| Formula | System | Theory | Remark | Result |
|---|---|---|---|---|
| O vacancy near the interface of SiO2 on Si0.5Ge0.5(001) strained to Si | 5.7 Å into the amorphous SiO2 from interface 1, total charge 0, reaction: Si-Si + H2 → Si-H + H-Si | r²SCAN | one path at one site in one model; not checked against measurements | energy of the transition state relative to the neutral site alone and H2 in the gas 2.23 eV; energy of the final state relative to the neutral site alone and H2 in the gas -1.17 eV |
| oxygen vacancy near the interface of nitridation-treated SiO2 on the polar surfaces of 4H-SiC | 0.6 Å into the amorphous SiO2 from interface 2, the C face, (000-1), of 4H-SiC against nitrided SiO2, total charge 0, reaction: Si-C + H2 → Si-H + H-C | HSE | one path at one site in one model; not checked against measurements | energy of the transition state relative to the neutral site alone and H2 in the gas 2.44 eV; energy of the final state relative to the neutral site alone and H2 in the gas -0.09 eV |
| an O vacancy near the interface of amorphous La2O3 on amorphous HfO2 | 0.5 Å into the amorphous La2O3 from interface 1, total charge 0, reaction: the O vacancy + H2 → 2 H on its cations | HISS | one path at one site in one model; the H2 is bound to the site; a doubtful saddle; no saddle lies above both ends; not checked against measurements | energy of the transition state relative to the neutral site alone and H2 in the gas 0.20 eV |